Simulation summary

RuNiSi2 in P21 by DFT (PBEsol) → a-axis length 4.559 Å, cell length b 4.602 Å, lattice parameter c 4.560 Å, conventional unit cell angle β 90.03 deg
ordered Mo0.5W0.5Si2(100) in P4/nmm, 8.1 Å thick film by DFT (PBE) → γ_surf 2.6 J/m²
ordered Cd0.5Hg0.5Te(11-20) in R3m, 7.0 Å thick film by hybrid DFT (HSE06) → E_vac − E_CBM 3.8 eV
HfGeZr2S8 in P-42m by DFT (PBE) → calculated maximum bandgap in the neighbourhood of the Fermi energy 0.763 eV, calculated energy gap between occupied and unoccupied states 0.763 eV
AlB2-type LuB2 in P6/mmm by DFT (PBEsol) → average DOS within approximately ±0.4 eV of the Fermi level 0.283 states/eV per atom, intraband plasma frequency ω_p (isotropic average) 5.914 eV, ħω_p,ab 6.024 eV, Drude ħω_p (c-axis component) 5.687 eV, (ρλ)_avg over directions 10.02 10⁻¹⁶ Ω m², ab-plane ρ × λ 9.413 10⁻¹⁶ Ω m²
β-GaS in P63/mmc, 2D sheet, 2 layers thick by PBE0@PBE → ionisation energy 6.8 eV; vs experiment: GaS (P63/mmc): ionisation energy = 6.5 eV
ordered Sc0.8Al0.2N in C2/m by DFT (PBE) → B_0 206 GPa
ZrNbN2 in P4/mmm by DFT (PBE) → cell volume per atom 11 Å3/atom
beta-MoSi2(0001), 10.9 Å thick film by hybrid DFT (HSE06) → electron work function 4.2 eV; vs experiment: MoSi2 (I4/mmm): work function = 4.73 eV
ordered W0.6Mo0.4(001) in C2/m, 5.0 Å thick film by rev-vdW-DF2 → average DOS within approximately ±0.2 eV of the Fermi level 1.038 states/eV per atom
TiSTe, 2D sheet by DFT (PBEsol) (remark: doubtful) → E_vac − E_CBM 5.1 eV
ordered Sn0.5Ge0.5S2 in I41/a, 2D sheet, 3 layers thick by PBE+D3(BJ) (remark: doubtful) → harmonic average of the effective mass of holes over crystal directions 0.844 mₑ
ordered AgAsS1.5TeSe0.5 in Cm by DFT (PBEsol) → cell volume per atom 23 Å3/atom
L12 Pd3Sn in Pm-3m, (111) surface, 11.5 Å film by DFT (LDA) → electron work function 5.1 eV
KLaTi2O6 in Pmm2, P substituting for O (site 4 of 4), 1 in 24 by DFT (PBEsol) → cell spin magnetic moment 1 μB, largest single-site spin moment (m_max) 0.290 μB
Ta6C2N in P312, neutral Ta monovacancy (VTa), 27-atom supercell, referenced to the pure elements by PET-MAD-S 1.6 (machine-learned potential) → defect formation energy 4.0 eV
ordered InTe0.5Se0.5 in Cm, 2D sheet, 1 ML by HSE06@PBE → ionisation energy 6.0 eV
ordered Hf0.5Zr0.5Se2 in C2/m, 2D sheet, 3 layers thick by DFT (PBEsol) → E_vac − E_CBM 5.3 eV
ordered In0.5Al0.5N(010) in Pmc21, 17.4 Å thick film by DFT (LDA) (remark: doubtful: it includes the strain energy of another functional's geometry) → γ_surf 1.7 J/m²
LiFeAs in P4/nmm by DFT (PBE) → net magnetic moment μ 0.1 Bohr magnetons per atom
RuNiGe4 in R-3m, neutral Ni monovacancy (VNi), 24-atom supercell, referenced to the pure elements by DFT (r2SCAN) (remark: doubtful: it includes the strain energy of another functional's geometry) → defect formation energy 1.1 eV
Y2Sc3N5 in C2/m by SevenNet-l3i5 (machine-learned potential) → shear modulus (VRH average) 119.2 GPa, Hill Young's modulus E_H 292.1 GPa, Poisson's ratio (Hill) 0.225
ordered Hg0.5Zn0.5S0.5Te0.5 in R3m, Cl atom occupying a S lattice site (ClS) (next to 4 Hg), 1 out of 8 by DFT (PBE) → a-axis length 4.322 Å, lattice parameter c 42.91 Å, mean dopant–neighbour distance over the 4 closest atoms 3.021 Å, relative change in mean atomic volume 2.568 %
CsTlClI(110) in P4mm, 7.0 Å thick film by DFT (PBE) → calculated minimum direct band gap 3.336 eV
GaAlO3, (100) thin film, ca. 12 Å thick, in the ordered crystal's own setting, outermost Al sites occupied by Sc by revPBE → ionisation energy 6.4 eV
TiSiO4 in Pnc2, neutral O vacancy (next to 1 Si and 2 Ti), 24-atom cell, from the pure elements by DFT (r2SCAN) (remark: doubtful: it includes the strain energy of another functional's geometry) → defect formation energy 6.2 eV
CaSO4 in P6222, neutral S interstitial, 36-atom cell, from the pure elements by DFT (PBEsol) → defect formation energy 2.7 eV
TiN(001), 10.6 Å thick film by WC → calculated E_g 0.0 eV; vs experiment: bulk TiN (rock-salt (B1), Fm-3m): band gap = 0 eV (a metal, no gap)
V3GeN in Cmcm, B substituting for N, 1 in 6 by DFT (PBEsol) → average DOS within approximately ±0.4 eV of the Fermi level 0.751 states/eV per atom
Cd2PI(11-20) in R3m, 8.7 Å thick film by DFT (PBEsol) → ionisation energy 5.3 eV
TlBiTe2, (11-20) film, about 11 Å thick, with Lu for the outermost Bi by DFT (PBEsol) → mean distance to the closest neighbouring atom 3.045 Å, separation of the outermost nuclei along the surface normal 9.211 Å, distance from a substituted site to the nearest host atom in the film 2.865 Å
cubic Laves phase HfZn2, Zr atom occupying a Hf lattice site (ZrHf), 1 out of 8 by DFT (LDA) (remark: doubtful: it includes the strain energy of another functional's geometry) → energy of substitution -0.2 eV